Simulation summary

scalar-relativistic r2SCAN run on Rb + Sb system (two neutral atoms in free space), lowest electronic state found, relative to the separate atoms (remark: not checked against measurements) finished: two-body interaction energy at 2.2 Å separation = 3.003 eV, two-body interaction energy at 2.4 Å separation = 1.405 eV, two-body interaction energy at 2.6 Å separation = 0.155 eV, two-body interaction energy at 2.8 Å separation = -0.512 eV, two-body interaction energy at 3 Å separation = -0.898 eV